An O vacancy with added H (charge -1; 1.6 Å into the amorphous SiO2 from the interface at the Si face (0001) of 4H-SiC; nearest its centre are Si at 0.6 Å, O at 1.5 Å and O at 1.5 Å) in a stack of nitrided SiO$_2$/4H-SiC (polar faces) was studied in PBEsol on HSE06 geometries (remark: atoms' shifts narrowly missed their lab check; one small model of the interface; a lower structure may be missing), where its defect-induced Si 2p XPS binding energy shift in the initial-state approximation for the one atom of the higher-valued of 2 types located 3.0 Å from the center of the defect equals -0.38 eV, its initial-state O 1s XPS shift produced by the defect at a single atomic site 3.2 Å from its center equals -0.20 eV, its initial-state ΔBE(C 1s) due to the defect (single atom, lower ΔBE of 2 site types 3.6 Å from defect center) equals -0.69 eV, its defect-induced C 1s XPS binding energy shift in the initial-state approximation for the one atom of the higher-valued of 2 types located 3.6 Å from the center of the defect equals -0.59 eV, its initial-state O 1s XPS shift produced by the defect at a single atomic site 3.6 Å from its center equals -0.29 eV and its initial-state N 1s XPS shift produced by the defect at a single atomic site 3.8 Å from its center equals -0.33 eV.

The reaction OH* + phenol → OPh* + H2O (surface group's replacement) on hydroxylated hexagonal La$_2$O$_3$(0001) surface with 10.0 OH/nm² (1.20 nm² surface cell) was studied in r2SCAN+rVV10 (remark: the product isn't quite the equation's), where its La–O distance for the bond formed in the reaction, in the product equals 2.56 Å and its H–O distance for the bond formed in the reaction, in the product equals 0.96 Å.

A C atom (bonded to 3 H and N; 1.5 Å above the adsorbate-free surface's top heavy atom; one of 2 alike) of intact adsorbed Hf(NEtMe)4 on bare bixbyite In2O3(111) (coverage 0.56 per nm²) was studied in r2SCAN+rVV10, where its C-H bond length (min) equals 1.09 Å, its largest bonded C–H distance equals 1.10 Å and its carbon–nitrogen bond length equals 1.46 Å.

Within r2SCAN+rVV10, the reaction Nb-O + HCl → Nb-Cl + H-O of one molecule with one Nb-O bond in Nb$_2$O$_5$ glass (prior to exposure to the molecule, single site chosen for low TS energy: bond length 2.09 Å, attacked Nb bound to 5 O, leaving O bound to 2 Nb at 127° to the bond) (remark: a learned potential made the glass) is found to have a q$_{Bader}$(attacked Nb) of 2.84 e and a Bader effective charge of the departing O atom of -1.09 e.

the reaction Ru(CH2CHCHCH2)(PhEt)* → Ru(CH2CHCHCH)(PhEt)* + H* on Ru(10-15) precovered with 1.2 PhEt per nm² (1.69 nm² cell, PhEt: ethylbenzene) was studied in optB88-vdW//rev-vdW-DF2 (remark: the same calculation in rev-vdW-DF2 missed its lab check on clean surfaces' barriers; it binds differently on the clean surface), where its transition-state destabilisation relative to the clean surface, both energies referenced to the gas (positive = less stable) equals -0.71 eV.

V-doped SiGe (F-43m, 7.3×10²⁰ cm⁻³, 3.12% of Ge sites substituted) (ordered alloy, neutral dopants in a periodic supercell, undoped r2SCAN lattice parameters, without SOC) was studied in HSE06 on r2SCAN geometries (remark: not checked against measurements; unreliable, as the coarse k-mesh may polarize the carriers falsely), where its supercell magnetic moment per dopant atom equals 3 Bohr magnetons, its μ(V) equals 2.22 Bohr magnetons and its contribution of V's neighbours to the magnetic moment equals -0.08 Bohr magnetons.

Within r2SCAN + T-matrix, a H-for-O substitution ($\mathrm{H_{O}}$) in alpha-Ga$_2$O$_3$ (charge state +1) (remark: not checked against measurements; the defect's scattering is probably a little low; a charged defect's resonance can depend on the cell's size) is found to have a first (lowest) phonon-scattering resonance frequency, from phase shifts, whether sharp or broad of 4.0 THz.

Ba on Hf's site next to Ta on Hf's site in monoclinic HfO2 [P21/c] (net spin 1 μB at charge 0 and 0 μB at charge -1, in a metastable form at charge -1) was studied in hybrid DFT (HSE06) (remark: one charge is never the lowest (negative U)), where its charge-state transition level (0/1-) referenced to the VBM equals 1.40 eV and its charge-state transition level (0/1-) under the CBM equals 4.32 eV.

an O vacancy with 2 N in place of 2 O beside it near the interface of amorphous Al2O3 on amorphous InGaZnO4 (0.4 Å into the amorphous Al2O3 from interface 2) was studied in DFT (r2SCAN) (remark: one site in one model; a metastable level in HSE06; involves a charge at which two N have bonded as N2 or its anion; a nearby site is lower; a lower state of another sort isn't counted; includes a wider rearrangement of the stack; an unsure charge correction; the same calculation in HSE06 missed its lab check), where its defect level (+5/+4) above E$_V$ of a-InGaZnO$_4$ equals 1.40 eV.

Within LAK on r2SCAN geometries, a Ga atom (bonded to 4 O; 2.84 Å from the defect) at interstitial H (charge -1; as H on metal; nearest metals Ga at 1.6 Å, In at 2.6 Å, Ga at 2.7 Å, Zn at 2.7 Å and Ga at 2.8 Å) in amorphous In-Ga-Zn oxide (In:Ga:Zn = 2:1:1) (remark: such values missed their lab check; a learned potential made the glass; usually not the lowest form at this charge) is found to have a ⁷¹Ga C_Q of -19.1 MHz.

Within r2SCAN+rVV10, adsorbed N$_2$O on Si(111):Cl with every surface Si site bearing one Cl (adsorbed without dissociation, 0.87/nm²) is found to have a net atoms-in-molecules (Bader) charge on the adsorbate of -0.01 e and an E$_{vac}$(after adsorption) − E$_{vac}$(before adsorption) of 0.01 eV.

An ordered monolayer of the thiol C8H18S (R-SH → RS* + ½ H2, R = octyl) on bare (100) surface of TiC was studied in BEEF-vdW on rev-vdW-DF2 geometries (remark: this kind of calculation missed its lab check), where its optimal packing density among 3.57, 4.29 and 5.36 (lowest energy per molecule) equals 3.57 molecules/nm².